DFT results

dissociative attachment (e + GaF → Ga + F⁻, gas phase)
functional: CCSD(T)//ωB97X-D3(BJ)
remark: not checked against measurements
thermochemical threshold at 0 K: 2.65 eV

NiF⁻ formation by electron attachment to gas-phase NiFCl with loss of a neutral chlorine atom
functional: r2SCAN-D4//ωB97X-D3(BJ)
remark: not checked against measurements; a ground state's spin is unsure
thermochemical threshold at 0 K: 2.88 eV

the gas-phase dissociative ionization e⁻ + VO(NH2) → V(NH2) + O⁺ + 2 e⁻
functional: ωB97M-V//ωB97X-D3(BJ)
remark: not checked against measurements
thermochemical threshold at 0 K: 19.94 eV

gas-phase DI channel e⁻ + CBr₃ → 2e⁻ + CBr₂⁺ + Br
functional: PBE0-D3(BJ)//ωB97X-D3(BJ)
remark: not checked against measurements
thermochemical threshold at 0 K: 11.15 eV

gas-phase dissociative ionization e⁻ + CaMe → Ca + CH3⁺ + 2 e⁻
functional: CCSD(T)//ωB97X-D3(BJ)
remark: not checked against measurements
thermochemical threshold at 0 K: 11.20 eV

reaction CHClI₂(g) + e⁻ → CHI₂(g) + Cl⁻(g)
functional: B2GP-PLYP-D3(BJ)//ωB97X-D3(BJ)
remark: not checked against measurements
thermochemical threshold at 0 K: -0.45 eV

gas-phase dissociative ionization e⁻ + ZrCpCl2 → ZrCl2 + Cp⁺ + 2 e⁻
functional: ωB97M-V//ωB97X-D3(BJ)
remark: not checked against measurements
thermochemical threshold at 0 K: 13.12 eV

gas-phase ion-pair formation e⁻ + SnH3(tBu) → SnH2(tBu)⁺ + H⁻ + e⁻
functional: CCSD(T)//ωB97X-D3(BJ)
remark: not checked against measurements
thermochemical threshold at 0 K: 9.37 eV

gas-phase dissociative ionization e⁻ + EtPO3H2 → CH3CH2PO2OH⁺ (rearranged) + H + 2 e⁻, parent molecule: ethylphosphonic acid
functional: PBE0-D3(BJ)//ωB97X-D3(BJ)
remark: not checked against measurements
thermochemical threshold at 0 K: 12.19 eV

gas-phase reaction e + HfCl₃(NC₄H₈) → NC₄H₈⁺ + HfCl₃⁻ + e (ion-pair formation, rearranged cation), ligand: pyrrolidino
functional: B2GP-PLYP-D3(BJ)//ωB97X-D3(BJ)
remark: not checked against measurements
thermochemical threshold at 0 K: 8.19 eV

Si(OSiH₃)⁻ formation by electron attachment to gas-phase SiH(OSiH₃) with loss of a neutral hydrogen atom
functional: CCSD(T)//ωB97X-D3(BJ)
remark: not checked against measurements
thermochemical threshold at 0 K: 2.38 eV

dissociative attachment (e + TeF → Te + F⁻, gas phase)
functional: r2SCAN-D4//ωB97X-D3(BJ)
remark: not checked against measurements
thermochemical threshold at 0 K: 0.24 eV

gas-phase dissociative electron attachment e⁻ + InBr3(SMe2) → InBr2(SMe2) + Br⁻
functional: ωB97M-V//ωB97X-D3(BJ)
remark: not checked against measurements
thermochemical threshold at 0 K: 0.14 eV

gas-phase ion-pair dissociation e⁻ + HfH₂ → HfH⁺ + H⁻ + e⁻
functional: CCSD(T)//ωB97X-D3(BJ)
remark: not checked against measurements
thermochemical threshold at 0 K: 8.97 eV

dissociative electron ionization of gaseous (GaBr₃)2 to GaBr₃⁺, neutral GaBr₃ and 2 electrons
functional: PBE0-D3(BJ)//ωB97X-D3(BJ)
remark: not checked against measurements
thermochemical threshold at 0 K: 11.17 eV

gas-phase dissociative ionization e⁻ + NtBu → (CH3)2CN + CH3⁺ + 2 e⁻, parent molecule: tert-butylnitrene
functional: B2GP-PLYP-D3(BJ)//ωB97X-D3(BJ)
remark: not checked against measurements
thermochemical threshold at 0 K: 10.47 eV

gas-phase dissociative electron attachment e⁻ + NbO(OMe)2 → Nb(OMe)2⁻ + O
functional: PBE0-D3(BJ)//ωB97X-D3(BJ)
remark: not checked against measurements
thermochemical threshold at 0 K: 6.66 eV

gas-phase ion-pair dissociation e⁻ + MoF₃ → MoF₂⁺ + F⁻ + e⁻
functional: ωB97M-V//ωB97X-D3(BJ)
remark: not checked against measurements
thermochemical threshold at 0 K: 10.78 eV

the gas-phase ion-pair formation e⁻ + RhCp(CO) → RhCp⁻ + CO⁺ + e⁻
functional: PBE0-D3(BJ)//ωB97X-D3(BJ)
remark: not checked against measurements; a ground state's spin is unsure
thermochemical threshold at 0 K: 15.37 eV

gas-phase ion-pair formation e⁻ + IrCp(C2H4)(CO) → Ir(C2H4)(CO)⁺ + Cp⁻ + e⁻
functional: r2SCAN-D4//ωB97X-D3(BJ)
remark: not checked against measurements
thermochemical threshold at 0 K: 10.05 eV

the gas-phase dissociative electron attachment e⁻ + (SiF3)2O → SiF3OSiF2⁻ + F, parent molecule: hexafluorodisiloxane
functional: ωB97M-V//ωB97X-D3(BJ)
remark: not checked against measurements
thermochemical threshold at 0 K: 4.16 eV

gas-phase dissociative ionization e⁻ + Zr(NMe2)(OH) → Zr(OH) + NMe2⁺ + 2 e⁻
functional: ωB97M-V//ωB97X-D3(BJ)
remark: not checked against measurements; a ground state's spin is unsure; spin-contaminated; the ion is taken intact, though it has a lower isomer
thermochemical threshold at 0 K: 12.49 eV

gas-phase dissociative electron attachment e⁻ + GeMeCl2 → GeCl2⁻ + CH3
functional: B2GP-PLYP-D3(BJ)//ωB97X-D3(BJ)
remark: not checked against measurements
thermochemical threshold at 0 K: -0.18 eV

the gas-phase ion-pair formation e⁻ + GaH2Me → GaHMe⁺ + H⁻ + e⁻
functional: CCSD(T)//ωB97X-D3(BJ)
remark: not checked against measurements
thermochemical threshold at 0 K: 9.17 eV